O-doped Σ3 (112)[1-10] symmetric tilt grain boundary of fcc Rh, one impurity atom per 0.71 nm²
functional: RPBE
remark: the same calculation in r2SCAN missed its lab check
segregation energy from an interstitial site in bulk Rh (negative if bound) (most stable site): -0.90 eV